DFT results

3C-SiC (F-43m) containing 1.5×10²¹ cm⁻³ of substitutional As_Si (3.12% of the Si sublattice), neutral dopants on a regular lattice, r2SCAN cell of the dopant-free crystal, SOC off by LAK on r2SCAN geometries (remark: the same calculation in HSE06 missed its lab check) => calculated change in the band gap (undoped host with as many electrons in jellium) -0.051 eV, optical effective mass (undoped host with as many electrons in jellium) 0.377 m_e, unscreened plasma energy (undoped host with as many electrons in jellium) 2.35 eV
Si, platinum–carbon complex (Pt_Si–C_i), charge +1, spin 1/2, about Cs symmetry, nucleus: Pt with 5 Si at 2.40 to 2.68 Å, part of the defect, 3.6 Å from the atom with the most spin by PBEsol on HSE06 geometries => net spin on the atom (in its Voronoi cell) 0.010 electrons
sinoite (Si2N2O), interstitial hydrogen atom (H_i), lowest-energy structure on the migration pathway by DFT-r2SCAN (remark: a rival form or path lies close; not checked against measurements) => relaxation volume (charge +1, Fermi level at the valence band top) -4.1 Å³, relaxation volume (charge +1, Fermi level at the conduction band bottom) 6.6 Å³
Nb, cobalt–vacancy pair moving on the niobium sublattice, path: the lowest for long-range travel by RPBE (remark: an unconfirmed saddle; the same calculation in PBEsol missed its lab check) => lowest principal value of the saddle's elastic dipole less the ground state's orientation average (positive if it expands the crystal) 1.7 eV, middle principal value of the saddle's elastic dipole less the ground state's orientation average (positive if it expands the crystal) 4.1 eV, highest principal value of the saddle's elastic dipole less the ground state's orientation average (positive if it expands the crystal) 4.1 eV
amorphous SiO2 with one OH group to six Si (modelled as Si36O75H6), one CO molecule, at one cell's bottleneck, centred 2.35 Å from the nearest atom of the undisturbed glass, closest contact C to O 2.55 Å by transition-state theory on r2SCAN+rVV10 (remark: not checked against measurements; the glass is a bond-switching model; one of the path's saddles is unconfirmed, so the barrier may be too low; uncertain by an order of magnitude or more; a real film may be far more permeable) => log10 of the permeability in mol/(m s Pa) (that cell's, dilute gas, 25 °C) -20.4, log10 of the permeability in mol/(m s Pa) (that cell's, dilute gas, 200 °C) -18.5, log10 of the permeability in mol/(m s Pa) (that cell's, dilute gas, 400 °C) -17.5
(10-14) NiCl2, reaction Ni* + Cl* + HBr(g) → NiBr* + HCl(g) at a top Ni atom (originally bonded to 5 Cl), 1.44 nm^2 surface supercell by HSE06-D3(BJ)//r2SCAN+rVV10 (remark: not checked against measurements) => reaction energy of the ligand's uptake -0.19 eV
a-In–Ga–Zn–O with cation ratio In:Ga:Zn = 2:2:1, O atom (neighbours Ga at 1.84 Å (which has 4 O), Ga at 1.90 Å (5 O), In at 2.34 Å (6 O)), defect-free, melt-quenched sample 1, broadened by 1 eV, energy scale aligned to the experimental peak of ZnO by r2SCAN with half a core hole (remark: such values missed their lab check; a learned potential made the glass) => onset of the O K-edge absorption (where the cross-section reaches 0.25 Mb) 532.41 eV, centroid of the O K-edge absorption (over 528 to 548 eV) 538.61 eV, peak energy of the O K-edge absorption (1st of 2 peaks) 534.5 eV, peak energy of the O K-edge absorption (2nd of 2 peaks) 537.7 eV
the aqueous cleavage of the B-O bond of [B(OH)3-OSiH3]⁻ (a cluster model of borosilicate glass) by water, 3 further explicit waters, in pure water, dissociative path by ωB97M-V/SMD//B3LYP-D4 (remark: this method missed its lab check) => Gibbs energy of the reactant complex relative to the separated reactants (25 °C) 4.2 kJ/mol, Gibbs energy of the first transition state relative to the separated reactants (B-O breaks, 25 °C) 39.4 kJ/mol, Gibbs energy of the intermediate relative to the separated reactants (with the bond broken and nothing in its place, 25 °C) 9.0 kJ/mol, Gibbs energy of the second transition state relative to the separated reactants (B-O forms, 25 °C) 41.7 kJ/mol, Gibbs energy of the product complex relative to the separated reactants (25 °C) 16.0 kJ/mol
SiIOC(CH3)(CHC(CH3)(O))(ads) → acac(ads) + SiI(ads) on NiSi(111) (Ni/Si-terminated), acac: acetylacetonate by optB88-vdW//rev-vdW-DF2 (remark: not checked against measurements) => reaction energy (each species adsorbed separately) -0.53 eV
beta-Si3N4, niobium substituting for silicon (Nb_Si), M_tot = 1 μ_B at q = 0, M_tot = 2 μ_B at q = -1 by DD-r2SCAN (remark: from an extrapolated curve; such barriers missed their lab check, and real ones can be far lower) => classical capture barrier from the configuration-coordinate curves (electron capture at charge 0) 0.96 eV
reaction MoHF4(g) + e⁻ → MoF4(g) + H⁻(g) by B2GP-PLYP-D3(BJ)//ωB97X-D3(BJ) (remark: not checked against measurements) => thermochemical threshold energy at 0 K 1.19 eV
antipolar orthorhombic (Pbca) ZrO2 with La on 12.5% of the cation sites and Nb on 12.5% of the cation sites, stress-free, one quasi-random Zr24La4Nb4O64 cell by HSE06 on r2SCAN+rVV10 geometries (remark: not checked against measurements; the polar phase is strongly distorted) => energy relative to the polar Pca21 phase 25.2 meV per formula unit
interstitial H in amorphous InGaZnO4 (cooled at 270 K/ps), 168-atom sample no. 6 by HSE06 (relaxed in HSE06) + transition-state theory with r2SCAN prefactors (remark: a learned potential made the glass; the activation energy is too high, to judge by measurements) => log10 of the defect's diffusivity in cm²/s (at 300 °C, Fermi level at the conduction band minimum, with trapping at charge -1) -13.4
monoclinic As2Te3, sulfur substituting for tellurium (S_Te), 4i site, CN = 3 (As), mean d = 2.82 Å by DD-RSH-CAM => distance from the S atom to its nearest neighbour, As (charge 0) 2.19 Å, displacement of the S atom from the lattice site (charge 0) 0.42 Å
low-cristobalite SiO2(101) (single-silanol coverage: 4.9 nm⁻²), band of the O-H stretch of hydrogen-bonded OH bonded to Si (2 modes per cell) at the reacting site before the step Hf-O-H* + HfCl4 → Hf-O-HfCl3* + HCl (earlier: HfCl4 binds at O-H and loses Cl as HCl, then H2O replaces the grafted group's Cl with OH, releasing HCl (three times)), supercell cross-section 1.6 nm² by r2SCAN+rVV10 => mean length of the stretching bonds 0.983 Å, Cartesian force constant between the bond's two atoms (along the bond) 39.5 eV/Å², hydrogen-bond length from H to O 1.77 Å
V_O defect in amorphous In-Ga-Zn oxide, In/Ga/Zn = 10/1/1, sample #2, 177 atoms by DD-PBE0 + transition-state theory with r2SCAN prefactors (remark: a learned potential made the glass; not checked against measurements; the highest saddle's energy is only estimated) => activation energy of the defect's diffusivity (charge +2, 100 to 400 °C) 1.34 eV, log10 of the diffusivity's Arrhenius prefactor in cm²/s (charge +2, 100 to 400 °C) -1.8
SiH4* + F* -> SiH3* + HF* on Mo (111) by harmonic transition-state theory on rev-vdW-DF2 (remark: this method missed its lab check on barriers; the barrier may be far too high, as the path may not begin at the reactant's lowest pose; probably too high; only an estimate, as no saddle converged) => log10 of the forward rate constant in s⁻¹ (200 °C, per site at unit coverages) 7.8, log10 of the forward rate constant in s⁻¹ (300 °C, per site at unit coverages) 8.7, log10 of the forward rate constant in s⁻¹ (400 °C, per site at unit coverages) 9.3, log10 of the backward rate constant in s⁻¹ (300 °C, per site at unit coverages) 7.3
neutral Tc atom interacting with a neutral Lu atom in vacuum, most stable electronic state found within the spin-unrestricted approach by scalar-relativistic r2SCAN => expectation value of S² (1.4 Å apart) 0.00, expectation value of S² (1.5 Å apart) 0.00, expectation value of S² (1.6 Å apart) 0.00, expectation value of S² (1.8 Å apart) 2.01, expectation value of S² (2 Å apart) 2.15
Ge [Fd-3m], ordered alloy with Pb on 1 of 16 Ge sites, neutral Ge15Pb cell of symmetry F-43m by DFT-r2SCAN => mean lattice constant a (of the host's cell) 5.765 Å, volume change per Pb atom (from the pure host) 16.6 Å³
MoSi2 thermal ALD with alternating MoCl4 and SiH3CH3 pulses, MoCl4 first, on Si-terminated tetragonal MoSi2(112), doses: 10 Pa for 2 s then 100 Pa for 10 s, with 5 s purges by a mean-field microkinetic model on RPBE//rev-vdW-DF2 (worse than guessing on published processes) (remark: this model missed its lab check; some by-products' volatility is assumed; saturation is unsure, as dense layers rebuild the surface; no growth of MoSi2; that may be false, as this functional puts deposition too far uphill) => net Mo growth per cycle (300 °C) -0.016 atoms/nm², net Si growth per cycle (300 °C) -0.033 atoms/nm², net Mo growth per cycle (400 °C) -0.10 atoms/nm², net Si growth per cycle (400 °C) -0.21 atoms/nm²
CoSi2(3 3 5) surface, fluorite structure, unreconstructed, vicinal to (111), terraces terminated by a complete Si-Co-Si trilayer, third most stable edge termination in PBEsol at mid-range chemical potentials, lowest-coordinated atom 4-fold Co, Si deficit of 1 per period relative to bulk plus terraces by RPBE on rescaled PBEsol geometries (remark: not checked against measurements) => work function 4.5 eV
4-cation-layer free-standing (0001) slab of hexagonal wurtzite AlN (P63mc), 2×2 in-plane supercell, A = 33 Å², 3 OH⁻ added to the positive termination and an equal number of H⁺ to the negative one by HSE06 on r2SCAN+rVV10 geometries (remark: not checked against measurements; sensitive to the arrangement of H; the k-mesh can miss a band edge) => electron affinity (from the bulk band edge, polarization's positive face) 0.54 eV, electron affinity (from the bulk band edge, polarization's negative face) -0.67 eV
a-In–Ga–Zn–O with cation ratio In:Ga:Zn = 5:1:6, O atom (neighbours Ga at 1.84 Å (which has 4 O), Zn at 1.93 Å (4 O), In at 2.10 Å (3 O); 3.16 Å from the defect) at an O vacancy holding two H (charge +1; as one H on metal and a hydroxyl; the missing O was bonded to 2 In and 1 Ga; nearest metals Ga at 1.9 Å, In at 2.4 Å, In at 2.5 Å, Zn at 3.2 Å and Zn at 3.7 Å) by LAK on r2SCAN geometries (remark: not checked against measurements; a learned potential made the glass; this form is never the stable one in HSE06) => isotropic ¹⁷O hyperfine coupling -77.0 MHz, principal ¹⁷O hyperfine value (smallest in size) -68.0 MHz, principal ¹⁷O hyperfine value (middle in size) -68.0 MHz, principal ¹⁷O hyperfine value (largest in size) -95.0 MHz
corundum (Al2O3), indium substituting for aluminum (In_Al), charge +1, spin 1/2, about C1 symmetry, nucleus: In with 6 O at 1.99 to 2.37 Å, part of the defect, 2.37 Å from the atom with the most spin by PBEsol on HSE06 geometries (remark: the isotropic part lacks core polarization) => isotropic ¹¹⁵In hyperfine coupling a -100 MHz, axial ¹¹⁵In hyperfine coupling b (A∥ = a + 2b) 6.02 MHz